Within r2SCAN shifted to the HSE06 gap, Nb2Pt3S8 (niobium platinum sulfide) (#55) is found to have a refractive index at long wavelengths of 3.45, an electronic permittivity of 11.9, a refractive index at 589 nm of 3.37, a birefringence at long wavelengths of 0.198, a birefringence at 589 nm of 0.224 and an onset of direct absorption at 1 per μm of 1.22 eV.

BiCl3 (Pnma) was studied in r2SCAN+rVV10 shifted to the HSE06 gap, where its refractive index at long wavelengths equals 2.19, its electronic permittivity equals 4.81, its refractive index at 589 nm equals 2.28, its birefringence at long wavelengths equals 0.073, its birefringence at 589 nm equals 0.087 and its Abbe number equals 18.

Li3MgNi3O8 (lithium magnesium nickel oxide) (#1) was studied in r2SCAN+U shifted to the HSE06 gap, where its refractive index at long wavelengths equals 2.46, its electronic permittivity equals 6.06, its refractive index at 589 nm equals 2.74, its birefringence at long wavelengths equals 0.345, its birefringence at 589 nm equals 0.425 and its onset of direct absorption at 1 per μm equals 2.20 eV.

K2MgBr3F (#71) was studied in r2SCAN+rVV10 shifted to the HSE06 gap, where its refractive index at long wavelengths equals 1.68, its electronic permittivity equals 2.83, its refractive index at 589 nm equals 1.70, its birefringence at long wavelengths equals 0.066, its birefringence at 589 nm equals 0.071 and its Abbe number equals 42.

Within r2SCAN shifted to the HSE06 gap, Ba(ClO3)2·H2O (C2/c) is found to have a refractive index at long wavelengths of 1.65, an electronic permittivity of 2.71, a refractive index at 589 nm of 1.66, a birefringence at long wavelengths of 0.099, a birefringence at 589 nm of 0.104 and a Abbe number of 59. Experimentally, Ba(ClO3)2·H2O (C2/c) has a refractive index of 1.577 (monoclinic, anisotropic crystal).

C14H14CuIN2O2 (Pc) was studied in r2SCAN+rVV10 shifted to the HSE06 gap, where its refractive index at long wavelengths equals 1.96, its electronic permittivity equals 3.84, its refractive index at 589 nm equals 1.95, its birefringence at long wavelengths equals 0.220, its birefringence at 589 nm equals 0.273 and its onset of direct absorption at 1 per μm equals 1.67 eV.

Within r2SCAN+U shifted to the HSE06 gap, SrFeNpO5 (strontium iron neptunium oxide) (#15) is found to have a refractive index at long wavelengths of 2.16, an electronic permittivity of 4.65, a refractive index at 589 nm of 2.46, a birefringence at long wavelengths of 0.120, a birefringence at 589 nm of 0.266 and an onset of direct absorption at 1 per μm of 2.05 eV.

Tl2Hg3Se4 (thallium mercury selenide) (#15) was studied in r2SCAN+rVV10 shifted to the HSE06 gap, where its refractive index at long wavelengths equals 3.08, its electronic permittivity equals 9.50, its refractive index at 589 nm equals 3.68, its birefringence at long wavelengths equals 0.269, its birefringence at 589 nm equals 0.174 and its onset of direct absorption at 1 per μm equals 2.15 eV.